Computed values

C14H15F6IrO [P-1] was studied in r2SCAN+rVV10, where its E_coh (SOC) equals 4.73 eV per atom.

Ca2Zn3Al [Cm] was studied in r2SCAN, where its Zn 3d PDOS per atom integrated over occupied states equals 10, its normalized first moment of the occupied Zn 3d projected density of states about E_F equals -7.32 eV, its Al 3p PDOS per atom integrated over occupied states equals 3.6 and its normalized first moment of the occupied Al 3p projected density of states about E_F equals -2.00 eV.

La2AgIn [P4/mmm] was studied in r2SCAN, where its formation enthalpy equals -0.45 eV per atom.

Within r2SCAN, LaIrSn2 [Immm] is found to have an average Bader charge of La of 1.52 e, an average Bader charge of Ir of -1.50 e and an average Bader charge of Sn of -0.01 e.